DFT results

ReTc5Sn2As12 [Fmm2] by r2SCAN+rVV10 (remark: without LO-TO splitting) -> highest phonon wavenumber at q = 0 (without LO–TO splitting) 320 cm^-1
Na4Mg5Se5Cl4 [Pmmn] by r2SCAN (remark: without LO-TO splitting) -> highest phonon wavenumber at q = 0 (without LO–TO splitting) 309 cm^-1
LaPa3O9 [P3m1, no. 156] by r2SCAN (remark: without LO-TO splitting) -> highest phonon wavenumber at q = 0 (without LO–TO splitting) 797 cm^-1
Ca3Al2As4 [C2/c, no. 15] by r2SCAN (remark: without LO-TO splitting) -> highest phonon wavenumber at q = 0 (without LO–TO splitting) 368 cm^-1
Tl2O [R-3m, no. 166] by r2SCAN+rVV10 (remark: without LO-TO splitting) -> highest phonon wavenumber at q = 0 (without LO–TO splitting) 412 cm^-1
Li3Ca2Cl7 [P-1] by r2SCAN+rVV10 (remark: without LO-TO splitting) -> highest phonon wavenumber at q = 0 (without LO–TO splitting) 337 cm^-1
SrCa3Zr4O12 [P42mc] by PBEsol (remark: without LO-TO splitting) -> highest phonon wavenumber at q = 0 (without LO–TO splitting) 773 cm^-1
alpha-CdSO4 [Pmn21] by r2SCAN (remark: without LO-TO splitting) -> highest phonon wavenumber at q = 0 (without LO–TO splitting) 1139 cm^-1